1. Co$_{2}$TaHf (Fm$\bar{3}$m): PBEsol crystal density 13.66 g cm⁻³, D(E$_{F}$) 0.84 per eV per atom